Computed values

## Co1 Si2 Y1 in Cmcm, orthorhombic
PBEsol + Boltzmann transport results
remark: the same calculation in r2SCAN missed its lab check
electron-phonon resistivity at 295 K along [100]: 20.4 uOhm cm
phonon-limited electrical resistivity along b at 295 K: 70.1 uOhm cm
c-axis phonon-limited resistivity at 295 K: 15.3 uOhm cm
average electrical resistivity over crystal directions at 295 K, phonon scattering only: 23.3 uOhm cm

## Ni2AuSn4 in R-3m
RPBE + Boltzmann transport results
remark: the same calculation in r2SCAN missed its lab check
electron-phonon resistivity at 295 K along [100]: 10.9 uOhm cm
c-axis phonon-limited resistivity at 295 K: 23.1 uOhm cm
average electrical resistivity over crystal directions at 295 K, phonon scattering only: 13.2 uOhm cm